Computed values

With Boltzmann equation in r²SCAN+rVV10, with Al's mass set to 69.7, we obtain for PtAl<sub>2</sub>Te<sub>4</sub> (space group I4/m, #87) (temperature: 300, mass of: Al, mass: 69.7) (remark: relaxed again to a volume 9% larger than its try's) a κ<sub>l</sub>,avg (300 K, BTE, r2SCAN, mass of one element modified) of 6.42 W/(m K), a lattice thermal conductivity along the most conductive direction at 300 K (BTE, r2SCAN, atomic mass of one element changed) of 6.53 W/(m K), a smallest principal component of the lattice thermal conductivity tensor at 300 K from the Boltzmann transport equation with r²SCAN and a modified mass for one element of 6.20 W/(m K), a lattice thermal conductivity anisotropy κ<sub>max</sub>/κ<sub>min</sub> at 300 K with one element's mass changed (BTE, r2SCAN) of 1.05, an isotopically pure average lattice thermal conductivity at 300 K (r2SCAN, BTE, one element's mass changed) of 6.50 W/(m K) and an average phonon linewidth-to-frequency ratio at 300 K from the r2SCAN Boltzmann transport equation with the mass of one element modified of 0.80 %. With Boltzmann equation in r²SCAN, with P's mass set to 14, we obtain for manganese germanium diphosphide chalcopyrite (temperature: 300, mass of: P, mass: 14.0) (remark: without scattering by spins) a κ<sub>l</sub>,avg (300 K, BTE, r2SCAN, mass of one element modified) of 18.55 W/(m K), a lattice thermal conductivity along the most conductive direction at 300 K (BTE, r2SCAN, atomic mass of one element changed) of 19.57 W/(m K), a smallest principal component of the lattice thermal conductivity tensor at 300 K from the Boltzmann transport equation with r²SCAN and a modified mass for one element of 18.04 W/(m K), a lattice thermal conductivity anisotropy κ<sub>max</sub>/κ<sub>min</sub> at 300 K with one element's mass changed (BTE, r2SCAN) of 1.09, an isotopically pure average lattice thermal conductivity at 300 K (r2SCAN, BTE, one element's mass changed) of 19.44 W/(m K) and a κ<sub>ph</sub>,a (300 K, r2SCAN BTE, modified mass for one atomic species) of 18.04 W/(m K). With Boltzmann equation in r²SCAN, with La's mass set to 227, we obtain for LaRh3O6 (space group C2/m) (temperature: 300, mass of: La, mass: 227.0) a κ<sub>l</sub>,avg (300 K, BTE, r2SCAN, mass of one element modified) of 19.65 W/(m K), a lattice thermal conductivity along the most conductive direction at 300 K (BTE, r2SCAN, atomic mass of one element changed) of 31.24 W/(m K), a smallest principal component of the lattice thermal conductivity tensor at 300 K from the Boltzmann transport equation with r²SCAN and a modified mass for one element of 5.81 W/(m K), a lattice thermal conductivity anisotropy κ<sub>max</sub>/κ<sub>min</sub> at 300 K with one element's mass changed (BTE, r2SCAN) of 5.38, an isotopically pure average lattice thermal conductivity at 300 K (r2SCAN, BTE, one element's mass changed) of 19.67 W/(m K) and an average phonon linewidth-to-frequency ratio at 300 K from the r2SCAN Boltzmann transport equation with the mass of one element modified of 0.78 %. Calculations on ZnAl2GeSb4 (space group I-42m) (temperature: 300, mass of: Zn, mass: 200.6) with Boltzmann equation in r²SCAN, with Zn's mass set to 200.6 yield a κ<sub>l</sub>,avg (300 K, BTE, r2SCAN, mass of one element modified) of 10.75 W/(m K), a lattice thermal conductivity along the most conductive direction at 300 K (BTE, r2SCAN, atomic mass of one element changed) of 11.22 W/(m K), a smallest principal component of the lattice thermal conductivity tensor at 300 K from the Boltzmann transport equation with r²SCAN and a modified mass for one element of 9.81 W/(m K), a lattice thermal conductivity anisotropy κ<sub>max</sub>/κ<sub>min</sub> at 300 K with one element's mass changed (BTE, r2SCAN) of 1.14, an isotopically pure average lattice thermal conductivity at 300 K (r2SCAN, BTE, one element's mass changed) of 11.57 W/(m K) and an average phonon linewidth-to-frequency ratio at 300 K from the r2SCAN Boltzmann transport equation with the mass of one element modified of 0.53 %. With Boltzmann equation in r²SCAN+rVV10, with As's mass set to 31, we obtain for In<sub>4</sub>AsP<sub>3</sub> (space group P-43m, #215) (temperature: 300, mass of: As, mass: 31.0) a κ<sub>l</sub>,avg (300 K, BTE, r2SCAN, mass of one element modified) of 50.00 W/(m K), a lattice thermal conductivity along the most conductive direction at 300 K (BTE, r2SCAN, atomic mass of one element changed) of 50.00 W/(m K), a smallest principal component of the lattice thermal conductivity tensor at 300 K from the Boltzmann transport equation with r²SCAN and a modified mass for one element of 50.00 W/(m K), a lattice thermal conductivity anisotropy κ<sub>max</sub>/κ<sub>min</sub> at 300 K with one element's mass changed (BTE, r2SCAN) of 1.00, an isotopically pure average lattice thermal conductivity at 300 K (r2SCAN, BTE, one element's mass changed) of 50.33 W/(m K) and an average phonon linewidth-to-frequency ratio at 300 K from the r2SCAN Boltzmann transport equation with the mass of one element modified of 0.30 %. With Boltzmann equation in r²SCAN, with Zn's mass set to 24.3, we obtain for Mg3ZnO4 (space group Pm-3m) (temperature: 300, grain: 20, mass of: Zn, mass: 24.3) a κ<sub>l</sub>,avg (300 K, BTE, r2SCAN, mass of one element modified) of 39.82 W/(m K), a lattice thermal conductivity along the most conductive direction at 300 K (BTE, r2SCAN, atomic mass of one element changed) of 39.82 W/(m K), a smallest principal component of the lattice thermal conductivity tensor at 300 K from the Boltzmann transport equation with r²SCAN and a modified mass for one element of 39.82 W/(m K), a lattice thermal conductivity anisotropy κ<sub>max</sub>/κ<sub>min</sub> at 300 K with one element's mass changed (BTE, r2SCAN) of 1.00, an isotopically pure average lattice thermal conductivity at 300 K (r2SCAN, BTE, one element's mass changed) of 41.89 W/(m K) and an average phonon linewidth-to-frequency ratio at 300 K from the r2SCAN Boltzmann transport equation with the mass of one element modified of 1.06 %. Calculations on Y<sub>4</sub>Zr<sub>3</sub>O<sub>12</sub> (space group P-1, #2) (temperature: 300, mass of: Y, mass: 45.0) with Boltzmann equation in r²SCAN, with Y's mass set to 45 yield a κ<sub>l</sub>,avg (300 K, BTE, r2SCAN, mass of one element modified) of 6.32 W/(m K), a lattice thermal conductivity along the most conductive direction at 300 K (BTE, r2SCAN, atomic mass of one element changed) of 7.54 W/(m K), a smallest principal component of the lattice thermal conductivity tensor at 300 K from the Boltzmann transport equation with r²SCAN and a modified mass for one element of 5.37 W/(m K), a lattice thermal conductivity anisotropy κ<sub>max</sub>/κ<sub>min</sub> at 300 K with one element's mass changed (BTE, r2SCAN) of 1.40, an isotopically pure average lattice thermal conductivity at 300 K (r2SCAN, BTE, one element's mass changed) of 6.35 W/(m K) and an average phonon linewidth-to-frequency ratio at 300 K from the r2SCAN Boltzmann transport equation with the mass of one element modified of 1.85 %. Calculations on Be6GeO8 (space group P-42m) (temperature: 300, mass of: Be, mass: 24.3) with Boltzmann equation in r²SCAN, with Be's mass set to 24.3 yield a κ<sub>l</sub>,avg (300 K, BTE, r2SCAN, mass of one element modified) of 49.06 W/(m K), a lattice thermal conductivity along the most conductive direction at 300 K (BTE, r2SCAN, atomic mass of one element changed) of 50.98 W/(m K), a smallest principal component of the lattice thermal conductivity tensor at 300 K from the Boltzmann transport equation with r²SCAN and a modified mass for one element of 45.23 W/(m K), a lattice thermal conductivity anisotropy κ<sub>max</sub>/κ<sub>min</sub> at 300 K with one element's mass changed (BTE, r2SCAN) of 1.13, an isotopically pure average lattice thermal conductivity at 300 K (r2SCAN, BTE, one element's mass changed) of 50.81 W/(m K) and an average phonon linewidth-to-frequency ratio at 300 K from the r2SCAN Boltzmann transport equation with the mass of one element modified of 0.39 %.